Computed values

Task: estimate the PBEsol on r2SCAN+rVV10 geometries result for a free-standing (001) slab of monoclinic (P21/c) Hf0.5Zr0.5O2 with 2 cation layers (2 H2O adsorbed on each side of the slab per 27 Å² cell, alternating Hf and Zr cation planes) (remark: not checked against measurements; sensitive to the arrangement of H).
Answer: magnitude of the vacuum potential step across the slab 0.22 eV

Q: What does HSE06 on r2SCAN+rVV10 geometries give for an unsupported 2-cation-layer (100) slab cleaved from ferroelectric o-HfO2 (Pca21) (c as the polar axis, uptake of 2 H2O per surface in a 25 Å² cell) (remark: not checked against measurements; sensitive to the arrangement of H)?
A: The magnitude of the vacuum potential step across the slab is 0.00 eV.

Task: estimate the r2SCAN+rVV10 result for a free-standing (100) film of 6 cation layers cut from antipolar orthorhombic (Pbca) ZrO2 (indexed on a 10.1 × 5.3 × 5.1 Å cell, with 2 NH3 taken up on each face per 27 Å² cell) (remark: not checked against measurements; sensitive to the arrangement of H).
Answer: magnitude of the vacuum potential step across the slab 0.00 eV and ionisation energy minus that of the adsorbate-free film (taken from the bulk valence band edge, mean of both sides) -3.12 eV

Task: estimate the LDA on r2SCAN+rVV10 geometries result for a freestanding anatase-phase (I41/amd) TiO2 nanosheet with (112) faces and 6 cation layers (H2O coverage of 2 per 29 Å² on each side) (remark: not checked against measurements; sensitive to the arrangement of H).
Answer: magnitude of the vacuum potential step across the slab 0.01 eV